Calculated properties

Crystal  Theory  Transverse speed of sound [km s⁻¹]  θ_Debye [K]  observed
3C-SiC  r²SCAN  7.96  1185  Debye temperature 1200 K (3C); SiC (phase not stated): transverse speed of sound 7.6 km/s (macroscopically isotropic)